Simulation summary

Within rev-vdW-DF2, the surface reaction SiF3N(CH3)2(a) → N(CH3)2(a) + SiF3(a) over Si-terminated IrSi(011) (axes b < a < c) (remark: not checked against measurements) is found to have a reaction energy relative to isolated adsorbed species, without coadsorbate interactions of -0.77 eV. The reaction Si(OH)(OtBu)3 → C12H27O4Si* + H* (by C-H scission; Si(OH)(OtBu)3 = tris(tert-butoxy)(hydroxy)silane) on bare W(110) surface (A = 1.13 nm² per cell) was studied in r2SCAN+rVV10 (remark: not checked against measurements), where its final-state energy with products adsorbed, relative to reactants at infinite separation equals -2.70 eV. Within rev-vdW-DF2, the reaction CF3C(O)CC(O)O* → CF3C(O)CCO* + O* on Cu(111) (remark: not checked against measurements) is found to have a reaction energy relative to isolated adsorbed species, without coadsorbate interactions of 0.22 eV. Within RPBE//rev-vdW-DF2, CHCOH(a) → CCOH(a) + H(a) on the Ru(10-11) facet (remark: not checked against measurements) is found to have a reaction energy relative to isolated adsorbed species, without coadsorbate interactions of -0.13 eV. the reaction Ru(C6H6)(chd)* → Ru(chd)* + C6H6* on Al-terminated RuAl(100) (chd: 1,3-cyclohexadiene) was studied in RPBE//rev-vdW-DF2 (remark: this method puts whole depositions too far uphill), where its reaction energy relative to isolated adsorbed species, without coadsorbate interactions equals -1.84 eV. the elementary step CHOH* + * → COH* + H* on Al3Ti(110) with Al termination was studied in optB88-vdW//rev-vdW-DF2 (remark: not checked against measurements), where its reaction energy relative to isolated adsorbed species, without coadsorbate interactions equals 0.18 eV. MoON(ad) → MoO(ad) + N(ad) on β-Mo2N(001) (Mo/N-terminated) was studied in rev-vdW-DF2 (remark: this method puts whole depositions too far uphill), where its reaction energy relative to isolated adsorbed species, without coadsorbate interactions equals 0.26 eV. Within r2SCAN+rVV10, the reaction Si-CH3 + H2 → Si-H + CH4 of one molecule with one Si-CH3 bond in porous organosilica glass (SiCOH) with Me/Si = 2/3 (simulation cell: Si27C18O45H54) (scission of one 1.84 Å bond chosen for its low-lying transition state, with 3 O and 1 C around the attacked silicon and 3 H and 1 Si around the leaving carbon, whose other bonds lie 109°, 111° and 112° from it) (remark: this method missed its lab check on reaction energies; the glass is a bond-switching model) is found to have an overall reaction energy from the separated molecule and glass to the reacted glass and gaseous by-product (negative if exothermic) of -0.02 eV. The reaction Ga-O + HF → Ga-F + H-O of one molecule with one Ga-O bond in a-InGaZnO4 (one scissile bond (1.91 Å, chosen for a low TS), attacked Ga center bound to 5 O, leaving-group O to 2 Ga and 1 In at 104° and 105° to the scissile bond) was studied in PBE0-D3(BJ) on r2SCAN+rVV10 geometries (remark: the same calculation in r2SCAN+rVV10 missed its lab check on reaction energies; a learned potential made the glass; other bonds change too; the search is unsure in glasses with a metal; the molecule falls apart with no barrier), where its overall reaction energy from the free gas molecule and guest-free glass to the product (negative if downhill) equals -1.01 eV. Within rev-vdW-DF2, the reaction Al(CH3CH(CH2)CH3)F2* → Al(CH3CH(CH2)CH3)F* + F* on Al/Co-terminated CoAl(110) (remark: this method puts whole depositions too far uphill) is found to have a reaction energy relative to isolated adsorbed species, without coadsorbate interactions of 0.64 eV. The reaction Si-O + HF → Si-F + H-O of one molecule with one Si-O bond in amorphous SiO2 of low density (lowest found in a search over such bonds) was studied in r2SCAN on r2SCAN+rVV10 geometries (remark: the same calculation in r2SCAN+rVV10 missed its lab check on reaction energies; the glass is a bond-switching model), where its overall reaction energy from the free gas molecule and guest-free glass to the product (negative if downhill) equals -0.82 eV. dissociation of adsorbed Si2 into 2 adsorbed Si atoms on Mo(321) was studied in r2SCAN+rVV10//rev-vdW-DF2 (remark: not checked against measurements; an adsorbate's atoms are at most weakly bonded to each other), where its reaction energy relative to isolated adsorbed species, without coadsorbate interactions equals -0.13 eV. Within rev-vdW-DF2, cyclo[CH2CH2CH2CH2CH2]* → cyclo[CH2CH2CH2CH2CH]* + H* on Al-terminated θ-CuAl2(001) (remark: not checked against measurements) is found to have a reaction energy relative to isolated adsorbed species, without coadsorbate interactions of 0.27 eV. Within ωB97M-V//r2SCAN+rVV10, the reaction O-H* + Ru(cymene)(chd) → O-Ru(chd)(cymene·H)* (Ru(cymene)(chd) = (1,3-cyclohexadiene)(p-cymene)ruthenium) on non-crystalline HfO2 with 6.7 surface OH groups per square nanometer (A = 1.19 nm² per cell) (remark: not checked against measurements; one patch of a glass that a learned potential made) is found to have a final-state energy with products adsorbed, relative to reactants at infinite separation of -0.17 eV. the elementary step Al(CH3)F* + * → Al(CH3)* + F* on Al3Ta(110) with Al termination was studied in RPBE//rev-vdW-DF2 (remark: this method puts whole depositions too far uphill), where its reaction energy relative to isolated adsorbed species, without coadsorbate interactions equals 0.62 eV. SiCl(CH3)3(a) → Si(CH3)3(a) + Cl(a) on the Ir(111) facet was studied in RPBE//rev-vdW-DF2 (remark: not checked against measurements), where its reaction energy relative to isolated adsorbed species, without coadsorbate interactions equals -0.22 eV.